Computed values

PBEsol predicts that CoAgInSe3 (Cm) (remark: not the ground state) has a V/N of 24 Å³/atom.